Simulation summary

crystal & case & theory & remark & result \\
\hline
unsupported (001) nanosheet comprising 6 cationic layers of m-Hf$_{0.5}$Zr$_{0.5}$O$_{2}$ (P21/c) & alternately stacked Hf and Zr planes, NH replacing O at a coverage of 2 per 27 Å² cell on each face & r2SCAN+rVV10 & not checked against measurements; sensitive to the arrangement of H & mean bond length of N bound to 4 cations (at the face with the lower vacuum level) 2.19 Å; mean Bader charge of N bound to 4 cations (at the face with the lower vacuum level) -1.71 e; mean bond length of NH2 bound to 2 cations (at the face with the lower vacuum level) 2.34 Å; mean Bader charge of NH2 bound to 2 cations (at the face with the lower vacuum level) -0.67 e; mean bond length of O bound to 2 cations (at the face with the lower vacuum level) 2.03 Å; mean Bader charge of O bound to 2 cations (at the face with the lower vacuum level) -1.29 e \\
slab model of the tetragonal ZrO$_{2}$ (100) surface (P42/nmc, free-standing, 8 cation layers) & indexed with a = 3.6 Å, b = 3.6 Å, c = 5.2 Å, 3 × (O → NH) per 37 Å² on each surface & r2SCAN+rVV10 & not checked against measurements; it may have no barrier to the lower form; only metastable & mean bond length of N bound to 4 cations (inside the film) 2.16 Å; mean Bader charge of N bound to 4 cations (inside the film) -1.67 e \\
unsupported (011) nanosheet comprising 8 cationic layers of m-HfO$_{2}$ (P21/c) & after replacement of 3 O with 3 NH per 37 Å² on each of the two surfaces & r2SCAN+rVV10 & not checked against measurements & mean bond length of N bound to 4 cations (inside the film) 2.11 Å; mean Bader charge of N bound to 4 cations (inside the film) -1.64 e \\